solid Mo(C4H6F3O)4O (C4H6F3O has SMILES CC(C)([O-])C(F)(F)F), molecular crystal, space group P-1, hypothetical packing copied from the W analogue
functional: PBE0-D4//rev-vdW-DF2
remark: the same calculation in rev-vdW-DF2 missed its lab check on differences between like compounds; melting and decomposition are ignored; this method overstates metal-organics' vapor pressures, on average over tenfold; a very soft mode may overstate the entropy and pressure
log10 of the vapor pressure in Pa (25 °C): 1.0
log10 of the vapor pressure in Pa (75 °C): 3.3
log10 of the vapor pressure in Pa (125 °C): 5.1
log10 of the vapor pressure in Pa (175 °C): 6.5
sublimation temperature at a vapor pressure of 1 Torr: 321 K

α-quartz SiO2, pair made of an interstitial fluorine atom and an interstitial fluorine atom, charge -1, spin 1/2, about C1 symmetry, nucleus: O with 2 Si at 1.61 to 1.62 Å, 2.61 Å from the atom with the most spin
functional: r2SCAN on HSE06 geometries
remark: this charge is never the stable one; HSE06, which gave the structure, may spread the hole too far
quadrupole coupling eQVzz/h of ¹⁷O: -5.21 MHz
net spin on the atom (in its Voronoi cell): 0.029 electrons

gas-phase dissociation SiMe(OEt)3 → SiMe(OEt)2 + OEt
functional: r2SCAN-D4//ωB97X-D3(BJ)
remark: not checked against measurements; a structure keeps a stray imaginary mode
bond dissociation energy at 0 K: 4.87 eV

AlN(0001), with NH2 on three in four of the top Al atoms and NH3 on the rest, dichlorobis(cyclopentadienyl)hafnium adsorbed, 1.00 nm² cell
functional: ωB97M-V//r2SCAN+rVV10
remark: not checked against measurements; the polar slab has an unscreened field
molecular adsorption energy (negative if bound): -0.88 eV

gaseous CH3
functional: PBE0-D3(BJ)
C-H distance: 1.08 Å

gas-phase ion-pair dissociation e⁻ + PdOCl → PdO⁺ + Cl⁻ + e⁻
functional: r2SCAN-D4//ωB97X-D3(BJ)
remark: not checked against measurements
thermochemical threshold energy at 0 K: 8.69 eV

Pt(111)/a-SiO2/Pt(111), O atom (bonded to 1 Si at 1.62 Å and 2 Pt at 2.15 to 2.23 Å; 1.7 Å into the amorphous SiO2 from the electrode's outer plane) in a stack
functional: LAK ΔSCF on r2SCAN geometries
remark: atoms' shifts narrowly missed their lab check; one small model of the interface; the stack has a lower, rebuilt form; the oxide's binding energies are probably too high
core-level O 1s binding energy (from the Fermi level, calibrated to one measured line): 529.82 eV

substrate-free Hf0.5Zr0.5O2 film with a thickness of 2 cation layers, cut parallel to the (001) plane of the polar Pca21 crystal, polarization along the c axis, alternating Hf/Zr layers, coverage of 2 H2O per 26 Å² on each surface
functional: one-shot HSE06 on r2SCAN+rVV10 orbitals and geometries
remark: not checked against measurements; it may have no barrier to the lower form; sensitive to the arrangement of H; only metastable; the k-mesh can miss a band edge
electron affinity (from the bulk band edge, polarization's positive face): 0.52 eV
electron affinity (from the bulk band edge, polarization's negative face): 0.85 eV

an isolated pair of neutral Hf and Bi atoms, lowest electronic state found, the interaction energy over the bare nuclei's repulsion
functional: scalar-relativistic r2SCAN
remark: not checked against measurements
screening function (0.45 Å apart): 0.0412
screening function (0.5 Å apart): 0.0319
screening function (0.6 Å apart): 0.0197
screening function (0.7 Å apart): 0.0128
screening function (0.8 Å apart): 0.00850
screening function (0.9 Å apart): 0.00578

hydroxylated α-Al2O3(0001) (15.3 bridging OH/nm²), P atom (in Cl2P; bonded to 2 Cl, and to O of the surface) of reacted PCl3 (split into Cl2P (on O) and HCl (with H from the slab, with no bond to the surface)), areal coverage of 0.73 per square nanometer
functional: r2SCAN+rVV10
remark: other products may be lower
shortest bond length P-Cl: 2.13 Å
longest bond length P-Cl: 2.16 Å
bond length P-O (to the surface): 1.56 Å
height above the adsorbate-free surface's top heavy atom: 1.9 Å

Al replacing Hf in amorphous HfO2 between platinum (111) electrodes, interface 2, a-HfO2 side, 9.0 Å from the electrode's surface plane, site bonded to 7 O, 9.9×10¹³ /cm²
functional: r²SCAN
remark: one site in one model; the defect moves or rebonds away from this site
charge state at the electrode's Fermi level: -1 e
number of Bader electrons that the electrode gains from the defect: -0.39
Bader charge of the Al atom: 2.58 e
length of the Al atom's shortest bond, to O: 1.79 Å

nitrogen substituting for oxygen in amorphous InGaZnO4, where the host O had bonds of 1.83 Å to Ga and 1.93 and 1.96 Å to Zn, Fermi level at the bottom of the conduction band, with respect to 1/2 N2 and 1/2 O2
functional: r²SCAN
remark: a learned potential made the glass; not checked against measurements, and a related check on crystals missed; a single hole may be bound too weakly; one site in one model
formation energy (charge 0): 4.21 eV

pristine Ru(0001), surface Ru atom (bonded to H and 9 Ru, and to C of the adsorbate; 0.1 Å above the adsorbate-free surface's top heavy atom) beside the adsorbed product of the step RuCp2 → C10H9Ru* + H* (RuCp2 dissociates at a C-H bond of a ring), areal coverage of 0.99 per square nanometer
functional: PBEsol ΔSCF on r2SCAN+rVV10 geometries
remark: its lab check passed, but had no case like this; the product may have lower forms
core-level Ru 3d5/2 binding energy (from the Fermi level, calibrated to one measured line): 279.84 eV
core-level Ru 3d5/2 binding-energy shift (relative to the substrate's own line): -0.15 eV

CHOH adsorbed on Ir(211)
functional: r2SCAN+rVV10//rev-vdW-DF2
remark: the same calculation in rev-vdW-DF2 missed its lab check
formation energy (against CH4(g), H2O(g) and H2(g)): 0.47 eV

monoclinic Ga2O3, substitutional tungsten impurity at the gallium site, 4i Wyckoff site, 6 O neighbours, mean distance 2.00 Å
functional: HSE
distance from the W atom to its nearest neighbour, O (charge +3): 1.84 Å
displacement of the W atom from the lattice site (charge +3): 0.04 Å
distance from the W atom to its nearest neighbour, O (charge +2): 1.90 Å
displacement of the W atom from the lattice site (charge +2): 0.02 Å
distance from the W atom to its nearest neighbour, O (charge +1): 1.96 Å
displacement of the W atom from the lattice site (charge +1): 0.04 Å

amorphous HfO2 surface with an OH density of 6.7 nm⁻², reaction MoCl5 → MoCl4* + Cl* at a full inhibitor layer of 3-hexyne (bound by hexyne + H* → C6H11*; 2.5 per nm²), slab cell with a surface area of 1.19 nm²
functional: r2SCAN+rVV10
remark: not checked against measurements; an unconfirmed saddle; includes a rearrangement of the surface; one patch of a glass that a learned potential made; the adsorbed precursor is ionized, so this holds only at about one per cell
activation barrier (from the adsorbed state): 0.94 eV